At the HSE06 on r2SCAN geometries level, an O atom (neighbours Ga at 1.82 Å (which has 4 O), Ga at 1.88 Å (4 O), In at 2.15 Å (4 O); 2.87 Å from the defect) at an O vacancy (charge +1; the missing O was bonded to 1 In and 3 Ga; nearest metals In at 2.0 Å, Ga at 2.1 Å, Ga at 2.2 Å, Ga at 2.4 Å and Ga at 3.1 Å) in amorphous oxide of In and Ga in the atomic ratio 1:2 (remark: a learned potential made the glass; this form is never the stable one in HSE06) shows a l = 0 component of the spin population in the atom's PAW augmentation sphere of 0.013 electrons and a p-projected spin density integrated over the atomic PAW sphere of 0.059 electrons.

At the LAK on r2SCAN geometries level, an O atom (neighbours Ga at 1.83 Å (which has 3 O), Ga at 1.88 Å (5 O), In at 2.13 Å (5 O); 3.09 Å from the defect) at an O vacancy (charge +1; the missing O was bonded to 2 Ga and 1 Zn; nearest metals Ga at 1.8 Å, Zn at 2.0 Å, In at 2.5 Å, Ga at 3.0 Å and Zn at 3.2 Å) in amorphous In-Ga-Zn oxide (In:Ga:Zn = 2:3:1) (remark: a learned potential made the glass; it may ionize in a larger cell; this form is never the stable one in HSE06) shows a l = 0 component of the spin population in the atom's PAW augmentation sphere of 0.007 electrons and a p-projected spin density integrated over the atomic PAW sphere of 0.035 electrons.